| Crystal | System | Theory | Remark | Vacuum-referenced Zr 3d5/2 core-level binding energy calibrated against one experimental peak [eV] |
|---|---|---|---|---|
| fluorinated monoclinic ZrO2(-111), with 18.0 F per nm² | surface Zr atom (bonded to 5 F and 3 O; 1.8 Å below the surface's top heavy atom; one of 3 alike) | r2SCAN ΔSCF on r2SCAN+rVV10 geometries | its lab check passed, but had no case like this; the surface is metastable, as it has a lower form; its calibration, in a metal, may not carry over; less sure for a transition metal in a compound | 189.86 |